Computed values

formula; space group; case; lab value; functional; result
Ti2MnCu2Zn2; I4/mmm; -; -; r²SCAN; formation energy -0.1 eV per atom
sodium (Na); P4_2/mnm; (2 0 1) face; Na (Im-3m): mean surface energy = 0.28 J/m²; r²SCAN; surface energy 0.2 J/m²
Sc2Hf3Co3Cu2Ge2Sb3; R3m; -; -; r²SCANh; "calculated least direct gap 1.57 eV; density 8.96 g/cm³"
La2IrSi3; P6/mmm; V_La (q = 0), La-rich conditions; -; r²SCAN+rVV10; formation energy 5.0 eV